Calculated properties

r2SCAN predicts that the (010) surface of Mn4AlB4 [Immm] has a surface energy of 1.93 J/m². r2SCAN predicts that the (310) surface of Fe₂Al₂Ge (iron aluminum germanide) [C2/m, No. 12] has a surface energy of 1.45 J/m². r2SCAN predicts that the (001) surface of SrLaScIrSiO₃ [P4/nmm, No. 129] has a surface energy of 0.93 J/m². r2SCAN+U+rVV10 predicts that the (01-12) surface of LuCuO₂ (lutetium copper oxide) [R-3m, No. 166] has a surface energy of 1.04 J/m². r2SCAN+rVV10 predicts that the (0001) surface of Pb2AcBr2F5 [P63/mmc] has a surface energy of 0.09 J/m². r2SCAN predicts that the (101) surface of Tb2ZnS4 [Pnma] (another cut) has a surface energy of 0.88 J/m². r2SCAN gives the (100) surface of BAs [P42/mnm] a surface energy of 0.95 J/m². r2SCAN predicts that the (331) surface of La₂Ir₂O (lanthanum iridium oxide) [Fd-3m, No. 227] has a surface energy of 1.18 J/m². r2SCAN predicts that the (10-17) surface of intermetallic TiTa₂W₃Re₄ [R-3m, No. 166] has a surface energy of 3.59 J/m². r2SCAN+U+rVV10 gives the (10-11) surface of Tl₃V₅O₁₄ (thallium vanadium oxide) [P31m, No. 157] (differently terminated) (remark: may be polar) a surface energy of 0.61 J/m². r2SCAN gives the (100) surface of thulium aluminum garnet (Tm₃Al₅O₁₂) (differently terminated) (remark: may be polar) a surface energy of 2.65 J/m². r2SCAN gives the (0001) surface of CaZn₂Sb₂ (calcium zinc antimonide) [P-3m1, No. 164] a surface energy of 0.33 J/m². r2SCAN gives the (104) surface of intermetallic MnNi₃Al₄ [P4/mmm, No. 123] a surface energy of 1.70 J/m². r2SCAN gives the (111) surface of Cr3BO6 [Pnma] (remark: may be polar) a surface energy of 1.76 J/m². r2SCAN gives the (031) surface of TiTa₂Co₂CuInSn₂ [Imm2, No. 44] (spin-restricted) (remark: may be polar) a surface energy of 2.00 J/m². r2SCAN+rVV10 gives the (110) surface of ordered Zr₀.₅Ti₀.₅O₂ [P2/c, No. 13] a surface energy of 0.99 J/m². r2SCAN+rVV10 gives the (100) surface of CuAsTe [Pnma, No. 62] a surface energy of 0.50 J/m². r2SCAN+rVV10 predicts that the (210) surface of Y₂CdSe₄ (yttrium cadmium selenide) [Pnma, No. 62] has a surface energy of 0.76 J/m². r2SCAN predicts that the (10-11) surface of Zr2Ru3OsSi2 [R3m] (remark: may be polar) has a surface energy of 2.58 J/m². r2SCAN predicts that the (10-10) surface of LuHgHf2N2 [P63/mmc] has a surface energy of 1.68 J/m². r2SCAN predicts that the (0001) surface of Y2O [P-3m1] has a surface energy of 0.70 J/m². r2SCAN gives the (111) surface of ZrGa2Al [I4/mmm] a surface energy of 1.45 J/m². r2SCAN gives the (100) surface of Nd2CdTe4 [Fd-3m] a surface energy of 0.35 J/m². r2SCAN gives the (10-14) surface of intermetallic Mn₂Rh₃Bi [P-3m1, No. 164] a surface energy of 1.35 J/m².